First-principles data

We ran r²SCAN+rVV10 on MoCl5 adsorbed on a full inhibitor layer of butanoic acid (bound by nPrCOOH → C4H7O* + O* + ½ H2; 4.0 per nm²), less one molecule per cell, on bare W(110) (1.48 nm² cell) (remark: not checked against measurements) and found that its molecular adsorption energy (negative if bound) is -3.51 eV.
We ran HSE06 (partly with r²SCAN force constants) + T-matrix and Boltzmann transport on a P dopant on a Sb site in GaSb (neutral defects, 1 × 10²⁰ cm⁻³, 300 K, RTA) (remark: the same calculation in r2SCAN missed its lab check) and found that its cut-off frequency below which phonon modes account for 50% of the lattice heat conduction is 1.1 THz and its MFP at the 50% point of the phonon thermal conductivity accumulation function is 660 nm.
When the Sigma 3 (22-1)/(001)[1-10] asymmetrical tilt GB in ZrN with the NaCl structure is calculated with r2SCAN meta-GGA (remark: not checked against measurements), the Griffith work of fracture of the perfect crystal on the boundary planes is 4.17 J/m2.
We ran HISS on oxygen vacancy near the a-SiO2/a-InGaZnO4 interface (0.3 Å deep in the a-SiO2 layer measured from interface 1, bonded to 1 In, 1 Si and 1 Zn) (remark: one site in one model; one charge is only metastable; a nearby site is lower; a lower state of another sort isn't counted; not converged with the cell's size; the same calculation in HSE06 missed its lab check) and found that its (+2/+1) charge transition level above the VBM of amorphous InGaZnO4 is 3.62 eV.
When an O atom (bonded to 3 Al at 1.77 to 1.80 Å; 5.1 Å into the amorphous Al2O3 from the interface) in a stack of Al2O3 film on a cation-terminated (001) In0.5Ga0.5As substrate is calculated with r²SCAN ΔSCF on HSE06 geometries (remark: atoms' shifts narrowly missed their lab check; one small model of the interface; the alloy is an ordered stand-in), the ΔEB(O 1s) referenced to the average line position inside the a-Al2O3 layer is 0.39 eV.
We ran r2SCAN meta-GGA on Si on N's site next to interstitial O in β-Si3N4 in P63/m (charge -3, on the N site with 3 Si at 1.73 to 1.74 Å, atom: Si with 4 Si at 2.22 to 2.48 Å, 1 O at 2.70 Å and 3 N at 2.78 to 2.88 Å, part of the defect) and found that its ground-state partial charge on silicon from Bader analysis is -0.05 e and its defect-induced change in the Bader charge on silicon is -3.13 e.
When the elementary step MoF3* + * → MoF2* + F* on tetragonal MoSi2(112) with Si termination is calculated with r²SCAN+rVV10//rev-vdW-DF2 (remark: the same calculation in rev-vdW-DF2 missed its lab check; further bonds break past the saddle), the activation energy (Ea) relative to the adsorbed reactant state is 0.10 eV.
When decomposition of adsorbed SiBr2(CH3)2 to adsorbed SiBr2CH3 and adsorbed CH3 on the Mo(110) surface is calculated with harmonic transition-state theory on RPBE//rev-vdW-DF2 (remark: the path may rise further; only an estimate, as no saddle converged; further bonds break past the saddle; the reactant is unbound in this method, so this means little), the log10 of the rate constant of the forward reaction in s⁻¹ at 200 °C is 9.7, the log10 of the rate constant of the forward reaction in s⁻¹ at 300 °C is 10.2 and the log10 of the rate constant of the forward reaction in s⁻¹ at 400 °C is 10.5.
When the reactant complex of the gas-phase ligand exchange RhCl(CO)2 + Al(N(CH3)2)3 → Rh(N(CH3)2)(CO)2 + Al(N(CH3)2)2Cl (2S+1 = 1) is calculated with ωB97X-D3(BJ), the Al–Cl separation for the bond created by the reaction is 4.06 angstrom and the Al–Cl Mayer BO (bond made in the reaction) is 0.00.
When the gas-phase reaction Al(N(CH3)2)2Br → AlH(N(CH3)2)Br + CH3NCH2 is calculated with r²SCAN-D4//PBE0-D3(BJ) (remark: the same calculation in ωB97M-V missed its lab check on main-group barriers; the saddle lies below the separated products), the activation enthalpy ΔH‡ at 298 K, one step is 159.3 kJ/mol.
We ran r²SCAN-D4//ωB97X-D3(BJ) on the gas-phase dissociative ionization e⁻ + TeO2Br2 → TeOBr2⁺ + O + 2 e⁻ (remark: not checked against measurements) and found that its thermodynamic energy threshold E_thr at 0 K is 12.09 eV.
We ran HSE06 on r²SCAN+rVV10 geometries on polar orthorhombic (space group No. 29) Hf0.5Zr0.5O2 co-substituted with La (3.12% of cation sites) and Sc (3.12% of cation sites) plus compensating O-site vacancies (1.56% of O sites) (unstressed, one Hf15Zr15LaScO63 SQS, uniform polarization inversion, SA-type oxygen displacement across the cation planes, Pbcm structure on the path) (remark: not checked against measurements) and found that its ferroelectric switching barrier is 170.6 meV per formula unit.
We ran rev-vdW-DF2//r²SCAN+rVV10 on the reaction P (adatom) + Sb (top layer) → P (top layer) + Sb (adatom) (an adatom's exchange into the top layer) on clean GaSb (110) facet (lateral cell area of 1.58 nm²) (remark: not checked against measurements) and found that its reaction energy ΔE is -0.26 eV.
We ran HSE06 hybrid DFT on interstitial vanadium (V, which isn't a vacancy) in diamond cubic Si in Fd-3m (charge 0, spin 5/2, about Td symmetry) (remark: the ground state is unsure) and found that its integrated spin density summed over all Si sites is 2.06 electrons and its integrated spin density summed over all V sites is 2.94 electrons.
When CH3CH2CH2CH2 adsorbed on the Ni/Si termination of NiSi(111) is calculated with RPBE//rev-vdW-DF2 (remark: the same calculation in rev-vdW-DF2 missed its lab check), the E_form using CH4 gas and H2 gas as references is 2.48 eV.
When Co adatom on suspended graphene with a 5-7 tilt grain boundary (misorientation angle 21.8°) is calculated with r²SCAN+rVV10 (remark: this method missed its lab check), the adsorption energy at the most stable site, relative to the isolated atom (positive = bound) is 1.15 eV, the energy at the penetration transition state, referenced to the free atom is 2.77 eV, the most favourable site energy per Co atom relative to bulk Co is 3.74 eV, the energy relative to bulk Co at the transition state for passing through is 7.67 eV, the energy relative to an adatom on the pristine sheet at its deepest site is -0.33 eV and the transition-state energy for passing through the sheet, relative to an adatom on the pristine sheet is 3.60 eV.
We ran r²SCAN+rVV10 with PBEsol's Born charges and ε∞ on TiO2 in the rutile structure ((101) film at -0.5% biaxial strain, space group P21/c, the ideal rutile cell's axes, single domain at 0 K and fixed strain) (remark: this method missed its lab check; undoped rutile TiO2 comes out much too soft) and found that its relative permittivity normal to the film between −1 and +1 MV/cm is 261, its field-induced polarization perpendicular to the film at 1 MV/cm is 23.02 μC cm⁻² and its stored energy density U (E = 1 MV/cm, out of plane) is 10.02 J/cm³.
We ran HSE06-D3(BJ)//r²SCAN+rVV10 on the reaction SiH2(g) + H* → SiH3* (insertion in a surface bond) at a surface Si atom on Si(001)-2x1:H containing one C atom in the subsurface position right below the reaction site (lateral cell area of 2.36 nm²) (remark: not checked against measurements; a structure isn't fully relaxed) and found that its energy of the product relative to the separated reactants is -2.99 eV.
When an isolated neutral C–Te atom pair (most stable electronic state found, E = 0 for the dissociated atoms) is calculated with scalar-relativistic LDA (remark: not checked against measurements), the two-body interaction energy at 0.15 Å separation is 10218.0 eV, the two-body interaction energy at 0.2 Å separation is 5953.7 eV, the two-body interaction energy at 0.25 Å separation is 3702.5 eV, the two-body interaction energy at 0.3 Å separation is 2432.1 eV, the two-body interaction energy at 0.35 Å separation is 1684.7 eV and the two-body interaction energy at 0.4 Å separation is 1218.4 eV.
When a Pt dopant on a Ga site in monoclinic GaInO4Zn in P2/m, #10 (Ga and Zn ordered in rows, charge 0, spin 1/2, about Cs symmetry, nucleus: O with 2 Zn at 1.97 Å, 1 Ga at 2.02 Å and 1 Pt at 2.18 Å, 2.18 Å from the atom with the most spin) is calculated with HSE06 hybrid DFT, the oxygen-17 hyperfine interaction tensor eigenvalue closest to zero is -65.3 MHz, the oxygen-17 hyperfine interaction tensor eigenvalue with the middle absolute value is -65.8 MHz, the oxygen-17 hyperfine interaction tensor eigenvalue farthest from zero is -181 MHz and the A_iso^core(¹⁷O) is 32.3 MHz.
We ran r2SCAN meta-GGA on Hf0.5Zr0.5O2:(V,N) in the polar Pca2₁ phase, 6.25% cation-site V and 3.12% anion-site N (zero pressure, single Hf15Zr15V2O62N2 SQS realization, lowest switching path found with all atoms free to move independently, 32 f.u.) (remark: not checked against measurements) and found that its ferroelectric switching barrier is 45.3 meV per formula unit.
When the reaction Si-H + HF → Si-F + H2 of one molecule with one Si-H bond in Si52N56H16 supercell representing Si-rich amorphous SiN:H with 13 at% H (for one reaction site picked to give a low-energy product, where H bonded to 1 Si is displaced from Si bonded to 1 H and 3 N, breaking a 1.49 Å bond) is calculated with r²SCAN on r²SCAN+rVV10 geometries (remark: not checked against measurements; the glass is a bond-switching model), the pre-reactive complex energy relative to the separated reactants (free molecule and empty glass) is -0.06 eV.
When the reaction CH2N* → CH2* + N* on Si-terminated ZrSi2(021) (axes c < a < b) is calculated with RPBE//rev-vdW-DF2 (remark: not checked against measurements), the ΔEr (each adsorbed species calculated separately) is -0.52 eV.
When wurtzite AlN with Ca on 16.7% of the cation sites and Ti on 16.7% of the cation sites ((0001) film at -2% biaxial strain, one quasi-random Al32Ca8Ti8N48 cell) is calculated with r²SCAN+rVV10 (remark: not checked against measurements), the lattice parameter a is 3.185 angstrom and the unit-cell dimension along the c axis is 5.191 angstrom.
When the reaction WSCl4⁺(g) → WSCl3⁺(g) + Cl(g) is calculated with ωB97M-V//ωB97X-D3(BJ) (remark: not checked against measurements), the reaction energy for dissociation at 0 K is 0.59 eV.
When gaseous ZrF4(NHMe2) (name: (dimethylamine)tetrafluorozirconium) is calculated with ωB97X-D3(BJ), the vibrational zero-point energy is 2.840 eV.
When a shorted capacitor of wurtzite GaN (0001) between Zr-ended ZrN(111) electrodes (8 cation planes thick, rock-salt ZrN strained to fit the film, abrupt single-domain model) is calculated with HSE06 band edges on the r²SCAN+rVV10 line-up (remark: this method missed its lab check; carriers spilled into the film in r2SCAN+rVV10, so barriers and fields reflect a pinned band edge, not the interface; in GaN, electron barriers came out too high and hole barriers too low), the electron barrier height for polarization directed away from the interface is -0.63 eV, the Φn (P pointing toward the interface) is 1.22 eV, the Schottky barrier for holes ΦBp (P away from the contact) is 3.84 eV and the Schottky barrier for holes ΦBp (P toward the contact) is 1.99 eV.
We ran r²SCAN on r²SCAN+rVV10 geometries on a free-standing (100) film of 6 cation layers cut from polar orthorhombic (Pca21) Hf0.5Zr0.5O2 (polar axis c, Hf and Zr in alternate planes, 1×2 cell, bare, doped with 1 Ge for Hf per 51 Å² cell, dopants in the middle layers) (remark: not checked against measurements; includes the doped film's leaving its phase) and found that its Ge dopant formation energy with rutile GeO2 as source and monoclinic HfO2 as sink is -0.055 eV per Ge.
When a free-standing (112) slab of tetragonal (P42/nmc) ZrO2 with 8 cation layers (Miller indices referred to a 3.6 × 3.6 × 5.2 Å cell, 1 NH3 adsorbed per 37 Å² surface cell on each side) is calculated with one-shot HSE06 on r²SCAN+rVV10 orbitals and geometries (remark: not checked against measurements; it may have no barrier to the lower form; sensitive to the arrangement of H; only metastable; the k-mesh can miss a band edge), the ionization energy of the surface with the higher vacuum level is 6.76 eV, the IE (lower-E_vac face) is 6.63 eV, the electron affinity of the surface with the higher vacuum level is 2.10 eV, the electron affinity (EA) on the lower-vacuum-level side is 1.96 eV and the theoretical E_gap (counting any surface states) is 4.7 eV.
When W at a substitutional site in cubic diamond (C) is calculated with r²SCAN with HSE06 band edges (remark: spin-orbit coupling matters here, and is left out; less sure for a partly filled d or f shell; the host's gap may be too narrow), the (+1/0) level relative to the valence band maximum is 1.36 eV and the donor ionization energy (+1/0) is 3.94 eV.
We ran RPBE on r²SCAN geometries on a PKA on the O sublattice of HfO2 (monoclinic baddeleyite structure, axes a < b < c, β = 99°, bonded to 4 Hf, 192-atom cell at 0 K, kicked along [1 0.07 0.37], 61° from pointing at a bonded neighbour, on a line that passes 0.9 Å from the O atom 2.8 Å ahead, one trajectory after a recoil of 27.1 eV) (remark: not checked against measurements) and found that its highest potential energy of any trajectory frame, referenced to the ideal crystal is 20.31 eV.
When the formation of Ru(CH3C(O)CHC(CH2)O)(acac)* and OH* from Ru(acac)2* and O* on Ru(10-15) (acac: acetylacetonate) is calculated with r²SCAN+rVV10//rev-vdW-DF2 (remark: the same calculation in rev-vdW-DF2 missed its lab check; the barrier may be too low, as DFT didn't follow the whole path), the activation barrier with respect to the separately adsorbed reactants is 1.64 eV.